First-principles data

ZnTe (space group F-43m), vacancy of Te, net spin 0 μB at charge +2 and 1 μB at charge +1; r²SCAN (remark: one charge is never the lowest (negative U)); mass-weighted displacement ΔQ between charge states +2 and +1: 8.93 amu^½ Å; maximum displacement of any atom between the q = +2 and q = +1 geometries: 0.98 Å
theta-Al2O3 (space group C2/m), N on O's site, on the O site with 3 Al neighbours at a mean 1.79 Å, net spin 1 μB at charge 0 and 0 μB at charge -1, in a metastable form at charge -1; r²SCAN; mass-weighted displacement ΔQ between charge states 0 and -1: 1.32 amu^½ Å; maximum displacement of any atom between the q = 0 and q = -1 geometries: 0.15 Å
ordered Hf0.5Zr0.5O2 (space group Pc), lanthanum at the zirconium position neighboring an oxygen vacancy, O site, 1 Hf + 2 Zr neighbours at a mean 2.11 Å, net moment 1 μB at charge 0 and 0 μB at charge -1; HISS; mass-weighted displacement ΔQ between charge states 0 and -1: 2.20 amu^½ Å; maximum displacement of any atom between the q = 0 and q = -1 geometries: 0.13 Å
diamond cubic Si (space group Fd-3m), gallium substitutional neighboring interstitial manganese, spin magnetic moments of 5 and 4 μB in charge states +1 and 0, respectively; r²SCAN; mass-weighted displacement ΔQ between charge states +1 and 0: 1.02 amu^½ Å; maximum displacement of any atom between the q = +1 and q = 0 geometries: 0.07 Å
α-quartz SiO2, carbon at the silicon position neighboring an oxygen vacancy, total magnetic moment 0 μB for q = +2 and 1 μB for q = +1, metastable configuration at q = +2; DD-r²SCAN (remark: one charge is never the lowest (negative U)); mass-weighted displacement ΔQ between charge states +2 and +1: 3.70 amu^½ Å; maximum displacement of any atom between the q = +2 and q = +1 geometries: 0.60 Å
monoclinic ZrO2, zirconium self-interstitial, spin magnetic moments of 0 and 1 μB in charge states +4 and +3, respectively; DD-r²SCAN (remark: an unsure charge correction); mass-weighted displacement ΔQ between charge states +4 and +3: 1.52 amu^½ Å; maximum displacement of any atom between the q = +4 and q = +3 geometries: 0.08 Å
4H-SiC, yttrium at the silicon position, at a cubic (k) Si lattice site, total spin moment 1 μB in the 0 charge state and 0 μB in the -1 charge state; r²SCAN; mass-weighted displacement ΔQ between charge states 0 and -1: 1.51 amu^½ Å; maximum displacement of any atom between the q = 0 and q = -1 geometries: 0.14 Å
wurtzite AlN, phosphorus at the nitrogen position, total magnetic moment 0 μB for q = +2 and 1 μB for q = +1, metastable configuration at q = +2; HSE; mass-weighted displacement ΔQ between charge states +2 and +1: 6.05 amu^½ Å; maximum displacement of any atom between the q = +2 and q = +1 geometries: 0.77 Å
A-type La2O3, carbon at the oxygen position, total magnetic moment 1 μB for q = +5 and 0 μB for q = +4, metastable configuration at q = +4; HISS (remark: one charge is never the lowest (negative U); an unsure charge correction); mass-weighted displacement ΔQ between charge states +5 and +4: 2.82 amu^½ Å; maximum displacement of any atom between the q = +5 and q = +4 geometries: 0.24 Å
an As vacancy near the interface of Al2O3 on Ga-terminated GaAs(001), 1.7 Å into the GaAs from interface 1, the upper cation-terminated (001) face of GaAs against Al2O3, at a site bonded to 4 Ga; HSE (remark: one site in one model; the defect moves or rebonds away from this site; includes a wider rearrangement of the stack; not converged with the cell's size; this method missed its lab check; includes rebonding); mass-weighted displacement ΔQ between charge states -1 and -3: 26.4 amu^½ Å
beta-Ga2O3, sodium at the gallium position, Ga site with O coordination number 6 and average bond distance 2.00 Å, supercell moment 2 μB for charge +2, 1 μB for charge +1; DD-r²SCAN; mass-weighted displacement ΔQ between charge states +2 and +1: 2.47 amu^½ Å; maximum displacement of any atom between the q = +2 and q = +1 geometries: 0.18 Å
HfO2 (space group Pca21), lanthanum at the hafnium position, total magnetic moment 2 μB for q = +1 and 1 μB for q = 0, metastable configuration at q = 0; HSE (remark: the same atoms are lower as another defect); mass-weighted displacement ΔQ between charge states +1 and 0: 3.15 amu^½ Å; maximum displacement of any atom between the q = +1 and q = 0 geometries: 0.21 Å
zinc-blende GaP, manganese at the gallium position, spin magnetic moments of 4 and 5 μB in charge states 0 and -1, respectively; HISS; mass-weighted displacement ΔQ between charge states 0 and -1: 1.31 amu^½ Å; maximum displacement of any atom between the q = 0 and q = -1 geometries: 0.06 Å
zincite (ZnO), copper at the zinc position neighboring a zinc vacancy, total magnetic moment 2 μB for q = -1 and 1 μB for q = -2, metastable configuration at q = -1; HSE; mass-weighted displacement ΔQ between charge states -1 and -2: 2.31 amu^½ Å; maximum displacement of any atom between the q = -1 and q = -2 geometries: 0.20 Å
zinc-blende CdTe (space group F-43m), Au on Cd's site, net spin 1 μB at charge 0 and 0 μB at charge -1; HISS; mass-weighted displacement ΔQ between charge states 0 and -1: 3.92 amu^½ Å; maximum displacement of any atom between the q = 0 and q = -1 geometries: 0.09 Å
Ga-on-Si substitution near the SiO2/polar GaN interfaces, depth 1.3 Å in a-SiO2 from interface 2 with the N face (000-1) of GaN, site with 1 N and 3 O neighbours; HSE (remark: one site in one model; a metastable level; involves a charge at which the stack's own anions bond to each other; this method missed its lab check; includes rebonding); mass-weighted displacement ΔQ between charge states +1 and 0: 12.9 amu^½ Å
wurtzite GaN, oxygen at the nitrogen position neighboring sulfur at the nitrogen position, spin magnetic moments of 1 and 0 μB in charge states +1 and 0, respectively; HISS (remark: one charge is never the lowest (negative U); the pair isn't bound at some charges); mass-weighted displacement ΔQ between charge states +1 and 0: 4.67 amu^½ Å; maximum displacement of any atom between the q = +1 and q = 0 geometries: 0.70 Å
rutile SnO2, yttrium at the tin position, spin magnetic moments of 1 and 0 μB in charge states 0 and -1, respectively; HSE; mass-weighted displacement ΔQ between charge states 0 and -1: 3.26 amu^½ Å; maximum displacement of any atom between the q = 0 and q = -1 geometries: 0.16 Å
rhombohedral LaAlO3 (space group R-3c), vanadium (V, which isn't a vacancy) on Al's site, net spin 0 μB at charge +2 and 1 μB at charge +1; DD-r²SCAN; mass-weighted displacement ΔQ between charge states +2 and +1: 1.60 amu^½ Å; maximum displacement of any atom between the q = +2 and q = +1 geometries: 0.09 Å
c-In2O3, tellurium at the oxygen position, spin magnetic moments of 0 and 1 μB in charge states +2 and +1, respectively; HSE (remark: one charge is never the lowest (negative U)); mass-weighted displacement ΔQ between charge states +2 and +1: 3.63 amu^½ Å; maximum displacement of any atom between the q = +2 and q = +1 geometries: 0.20 Å
zinc-blende InP (space group F-43m), Rh on In's site, net spin 2 μB at charge 0 and 3 μB at charge -1; r²SCAN (remark: the spin is unsure); mass-weighted displacement ΔQ between charge states 0 and -1: 2.29 amu^½ Å; maximum displacement of any atom between the q = 0 and q = -1 geometries: 0.10 Å